zinc-blende indium monophosphide (space group F-43m), phosphorus-on-indium antisite defect next to a phosphorus-on-indium antisite defect, charge 0, C1 symmetry, local vibrational mode: the 7th highest of 15 found about its light atoms, mostly of atoms other than the defect's P and P, in a phonon gap
functional: r2SCAN
remark: its lab check passed, but had no case like this; further local modes may be missing
harmonic wavenumber: 275 cm-1

α-cristobalite SiO2(101) with 4.9 single silanols per nm², band of the O-C stretch of CH2 bonded to C and O (mixed with the skeletal bend at CH2 bonded to C and O; rock of CH2 bonded to C and O; the lower in wavenumber of 2 such; one mode per cell) at the reacting site after the step O-HfCl3* + glycol → O-HfCl2(OCH2CH2OH)* + HCl (earlier: HfCl4 binds at O-H and loses Cl as HCl), 1.6 nm² cell
functional: PBEsol
remark: such values missed their lab check in r2SCAN+rVV10; another conformer than in r2SCAN+rVV10; the product may have lower forms
harmonic wavenumber: 1017 cm-1

hydroxylated m-HfO2(001) with 7.6 bridging OH/nm², gain peak (mostly the O-H stretch of OH bonded to two Hf) in the infrared difference spectrum (after less before, reacting groups only, field normal to the surface, 20 cm-1 line width) of the step O-H* + O-HfCl3* → (O)2HfCl2* + HCl (earlier: HfCl4 binds at O-H and loses Cl as HCl; one surface proton had also moved), in-plane cell area of 1.1 nm²
functional: r²SCAN+rVV10
remark: such values missed their lab check in r2SCAN+rVV10; the product may have lower forms
harmonic wavenumber: 3805 cm-1

(0001)-oriented β-Si3N4 with 6.0 NH2 and 6.0 NH surface species per nm², band of the Si-N stretch of NH2 bonded to Si (3 modes per cell) at the reacting site before the step N-H* + Si(nPr)(OMe)3 → N-Si(nPr)(OMe)2* + MeOH, in-plane cell area of 1.5 nm²
functional: PBEsol
remark: such values missed their lab check in r2SCAN+rVV10
intensity-weighted mean harmonic frequency: 827 cm-1